Simulation summary

## orthorhombic Zr3TaSi2 in Fmm2
LDA results
density of states within about 0.4 eV of the Fermi energy: 0.482 states/eV per atom

## rhombohedral MnCr2GeTe6 in R3, point defect Pb_Cr (site 1 of 2), 1 out of 6
MGGAC results
density of states within about 0.4 eV of the Fermi energy: 0.324 states/eV per atom
spin polarisation in the vicinity of the Fermi level: 46.02 %
total spin moment per cell: 24.03 μB
maximum atom-resolved spin moment: 3.882 μB

## tetragonal Cu9Al2Ge in P4/mmm, point defect In_Ge, 1 out of 4
r²SCAN results
density of states within about 0.4 eV of the Fermi energy: 0.279 states/eV per atom

## trigonal Ba3FeRuZnO9 in P3m1
GGA-PBEsol results
remark: not the ground state
density of states within about 0.4 eV of the Fermi energy: 0.440 states/eV per atom
spin polarisation in the vicinity of the Fermi level: 28.78 %
maximum atom-resolved spin moment: 2.575 μB
energy of mixing ΔE_mix (reference states: Ba3Ru2ZnO9 and Ba3Fe2ZnO9, both in space group P-3m1): 2.243 meV/atom

## tetragonal WPd3 in I4/mmm, point defect Li_Pd (site 2 of 2), 6.67% Li-doped
rMS-RPBEl results
density of states within about 0.4 eV of the Fermi energy: 0.641 states/eV per atom

## Mg3Pt12Bi in P4/mmm, Ni substituting for Pt (site 3 of 5), 1 in 24
r²SCAN+rVV10 results
density of states within about 0.4 eV of the Fermi energy: 0.620 states/eV per atom
spin polarisation in the vicinity of the Fermi level: -6.27 %
maximum atom-resolved spin moment: 0.976 μB

## SrInBi2 in P4/mmm, neutral Sr interstitial, 32-atom cell
HSE results
density of states within about 0.4 eV of the Fermi energy: 0.377 states/eV per atom

## monoclinic In4Ga2As3Sb3 in Pm, neutral point defect Ga_Sb (next to 4 In), 24 atoms per supercell
GGA-PBEsol results
density of states within about 0.4 eV of the Fermi energy: 0.177 states/eV per atom

## Pt2AuCu in P63/mmc, Zn substituting for Cu, 25% Zn
r²SCAN+SOC results
density of states within about 0.4 eV of the Fermi energy: 0.516 states/eV per atom

## tetragonal CaAu6Si2 in P4/mmm, neutral point defect V_Si, 36 atoms per supercell
MS1 results
density of states within about 0.4 eV of the Fermi energy: 0.314 states/eV per atom

## cubic ZrCoNiZn in F-43m, neutral point defect Co_Ni, 32 atoms per supercell
GGA-PBEsol results
remark: doubtful
density of states within about 0.4 eV of the Fermi energy: 0.686 states/eV per atom
spin polarisation in the vicinity of the Fermi level: 5.19 %
total spin moment per cell: 2.309 μB
maximum atom-resolved spin moment: 0.733 μB

## hexagonal Mg14CuAl in P-6m2
MS0 results
density of states within about 0.4 eV of the Fermi energy: 0.310 states/eV per atom

## monoclinic Sr3La3Si4 in C2, neutral point defect Sr_La (site 1 of 2), 30 atoms per supercell
HISS results
density of states within about 0.4 eV of the Fermi energy: 0.490 states/eV per atom

## orthorhombic Pd4Ge in Cmmm, neutral point defect Pd_Ge, 30 atoms per supercell
r²SCAN+SOC results
density of states within about 0.4 eV of the Fermi energy: 0.606 states/eV per atom

## WMn2 in Fd-3m, neutral W vacancy, 24-atom cell
GGA-PBEsol results
density of states within about 0.4 eV of the Fermi energy: 1.285 states/eV per atom

## cubic Nb3In in Pm-3n, point defect Zr_In, 1 out of 8
HISS results
density of states within about 0.4 eV of the Fermi energy: 0.872 states/eV per atom

## trigonal ordered GeS0.5Se0.5 in P3m1, point defect As_Se, 1 out of 9
LDA results
density of states within about 0.4 eV of the Fermi energy: 0.104 states/eV per atom

## monoclinic TiNb2WC2 in Pm, neutral point defect V_W (site 2 of 2), 24 atoms per supercell
GGA-PBEsol results
density of states within about 0.4 eV of the Fermi energy: 0.651 states/eV per atom

## Ba2SrAg6 in P-31m, neutral C interstitial, 27-atom cell
r²SCAN results
density of states within about 0.4 eV of the Fermi energy: 0.403 states/eV per atom

## tetragonal Ti2Ta2Co in I4/mmm, neutral point defect Ti_Co, 25 atoms per supercell
r²SCAN results
remark: doubtful: the average over energy may be far from the value at the Fermi level itself, and can even change the other way
density of states within about 0.4 eV of the Fermi energy: 1.083 states/eV per atom

## monoclinic Ba2AlTe4 in P2_1/m, neutral point defect V_Ba (9-fold site), 28 atoms per supercell
rMS-RPBEl results
remark: doubtful
density of states within about 0.4 eV of the Fermi energy: 0.036 states/eV per atom

## 1T-TaS2 in P-3m1, point defect Cr_Ta, 25% Cr-doped
MS-B86bl results
density of states within about 0.4 eV of the Fermi energy: 0.311 states/eV per atom
spin polarisation in the vicinity of the Fermi level: -8.59 %
total spin moment per cell: 2.556 μB
maximum atom-resolved spin moment: 2.720 μB

## monoclinic PtSTe in Pm, point defect Cl_S (site 3 of 4), 1 out of 16
r²SCAN+D3(BJ) results
density of states within about 0.4 eV of the Fermi energy: 0.306 states/eV per atom

## trigonal In2Te in P-3m1
mBEEF results
density of states within about 0.4 eV of the Fermi energy: 0.300 states/eV per atom